DFT results

## amorphous 1:3:6 indium-gallium-zinc oxide, O atom (bonded to 1 In and 3 Zn; 2.87 Å from the defect) at an O vacancy (charge +2; the missing O was bonded to 2 Ga and 1 Zn; nearest metals Ga at 2.0 Å, Zn at 2.5 Å, Zn at 3.1 Å, Ga at 3.2 Å and Zn at 3.4 Å)
r2SCAN meta-GGA results
remark: not checked against measurements; a learned potential made the glass; includes a lasting rearrangement of the glass; without the cell's charged background, about 0.2 eV higher per unit of positive charge; with the core hole its sign may differ
initial-state chemical shift of the O 1s binding energy from its mean in the defect-free film: 0.01 eV
defect-induced initial-state shift in the O 1s binding energy of the same atom: 0.31 eV